We ran HSE on N on O's site next to Sn on Hf's site in monoclinic HfO2 [P21/c] (charge 0, spin 1/2, on the O site with 3 Hf at a mean 2.08 Å, about C1 symmetry, nucleus: O with 4 Hf at 2.13 to 2.25 Å, 2.98 Å from the atom with the most spin) (remark: this charge is never the stable one) and found that its atomic p spin population ρp (PAW sphere) is 0.010 electrons. When the reaction Si2Cl6* → 2 SiCl3* on Si-terminated C54-TiSi2(111) precovered with 8.8 Si per nm² (slab area 1.36 × 10⁻¹⁴ cm² per cell) is calculated with rev-vdW-DF2 (remark: DFT didn't follow the whole path), the stretched Si–Si distance of the dissociating bond in the transition state is 3.14 Å, the imaginary frequency of the transition state (magnitude, rigid slab) is 74 cm^-1, the net adsorbate charge at the transition state from Bader analysis is -0.58 e and the ΔZPE‡ (forward) is -0.05 eV.